First-principles data

Q: What does DFT-r2SCAN give for migration of magnesium in the plane of the coincidence interface between Rh(111) and the Ti-terminated (111) face of TiN (16:13 lattice match, 13.9° rotation, strains of -0.4% and -0.4% in TiN) (remark: this method missed its lab check; an idealized interface; metastable, as the host can rebuild around the defect)?
A: The vacancy-mediated migration barrier of substitutional Mg on Rh sites along [-101], as an Mg–vacancy pair is 1.82 eV and the vacancy-mediated migration barrier of substitutional Mg on Rh sites along [1-21], as an Mg–vacancy pair is 1.82 eV.